Computed values

DD-PBE0 on HSE06 geometries run on β-Si3N4 [P63/m], Si on N's site next to a vacancy of N, charge -1, spin 1/2, on the N site with 3 Si at a mean 1.74 Å and the N site with 3 Si at a mean 1.74 Å, about C1 symmetry (remark: this charge is never the stable one) finished: total spin population on the N atoms = 0.24 electrons, total spin population on the Si atoms = 0.76 electrons
r2SCAN on HSE06 geometries run on sinoite (disilicon dinitride oxide), O antisite on the N site (O_N), spin-1/2 center with charge 0 and roughly C1 symmetry (remark: this charge is never the stable one) finished: total spin population on the N atoms = 0.21 electrons, total spin population on the O atoms = 0.14 electrons, total spin population on the Si atoms = 0.65 electrons